Computed values

1. IrO₂ [#136]: DFT (r2SCAN) formation enthalpy -0.89 eV atom⁻¹; vs measured: formation enthalpy -242.7 kJ/mol (298.15 K)
2. tetragonal Mo₂B [#140]: rev-vdW-DF2 (remark: not checked against measurements) formation enthalpy -0.32 eV atom⁻¹; vs measured: formation enthalpy -25.5 kcal/mol, or -0.369 eV/atom (298 K)
3. TiAlN₂ [#141], ordered phase of the alloy: PBEsol on r2SCAN geometries formation enthalpy -1.51 eV atom⁻¹
4. α-AlF₃ [#167]: r2SCAN+rVV10//rev-vdW-DF2 (remark: not checked against measurements) formation enthalpy -3.91 eV atom⁻¹; vs measured: formation enthalpy -1510.4 kJ/mol (single crystal, 298.15 K, fluorine combustion calorimetry)
5. V6O13 [C2/m]: RPBE//rev-vdW-DF2 (remark: not checked against measurements; open d shells are described poorly without a U) formation enthalpy -2.19 eV atom⁻¹; vs measured: formation enthalpy -4420 kJ/mol (298 K)
6. cubic Ni₄N: rev-vdW-DF2 (remark: not checked against measurements) formation enthalpy 0.06 eV atom⁻¹
7. Co₃Si [#194]: r2SCAN+rVV10//rev-vdW-DF2 formation enthalpy -0.17 eV atom⁻¹
8. anti-NiAs-type RhB: RPBE//rev-vdW-DF2 (remark: not checked against measurements) formation enthalpy -0.40 eV atom⁻¹
9. Ti₈C₅ [#166]: optB88-vdW//rev-vdW-DF2 (remark: not checked against measurements) formation enthalpy -0.80 eV atom⁻¹
10. β-PdCl2 [R-3]: rev-vdW-DF2 (remark: not checked against measurements; counts from a falsely ferromagnetic state of an element; has imaginary modes) formation enthalpy -0.61 eV atom⁻¹; vs measured: PdCl2 (phase not stated): formation enthalpy -199 kJ/mol (298 K)
11. TaB [#63]: rev-vdW-DF2 (remark: not checked against measurements) formation enthalpy -0.82 eV atom⁻¹
12. NbI₄ [#36]: rev-vdW-DF2 (remark: not checked against measurements) formation enthalpy (from solid Nb and I₂ gas) -0.80 eV atom⁻¹